- Ag₃In₂P₃O₁₂ in C2/c, (010) slab, half a layer of Ag₄O₄ termination above 2 O: r2SCAN surface energy 0.8 J/m²
- ErCeS₃ in P2₁/m, (101̄) slab, S (out of CeS) termination above S, Er, Ce (out of CeS) and ErS₂: r2SCAN tensile surface stress averaged over directions 0.4 N/m
- yttrium oxytelluride in I4/mmm, Mg incorporated on the Y sublattice, in the growth regime where the defect forms most readily: r2SCAN with HSE06 band edges (remark: further charges may be stable) formation energy with Fermi level at valence band top (charge 0) 1.03 eV, formation energy with Fermi level at valence band top (charge -1) 1.40 eV
- MoBaOF₄ in Pbcm, (001) slab, O termination above F, from the bulk band edges: HSE06 ionization energy 6.1 eV
- germanium diphosphide in Pbam, S incorporated on the P sublattice, Wyckoff site 4g, x = 0.16, y = 0.3, z = 0, growth conditions minimizing the defect's E_form: r2SCAN+rVV10 with HSE06 band edges formation energy with Fermi level at valence band top (charge +1) -0.15 eV, formation energy with Fermi level at valence band top (charge -1) 2.79 eV
- orthorhombic VSmO₃, (100) slab, 2 O termination above Sm: r2SCAN+U outer atoms move out from slab middle (O) -0.28 Å
- GaP₀.₂₅₅As₀.₇₄₅ in F4̄3m, random-alloy phase: r2SCAN mean nearest neighbour distances (Ga–P) 2.38 Å, mean nearest neighbour distances (Ga–As) 2.45 Å
- rubidium hydrogen sulphate in Pc, Sr incorporated on the Rb sublattice, on the 2a site, fractional coordinates 0.25, 0.42, 0.33: r2SCAN with HSE06 band edges (remark: further charges may be stable) transition level above valence band (+1/0) 4.24 eV, transition level below conduction band (+1/0) 3.13 eV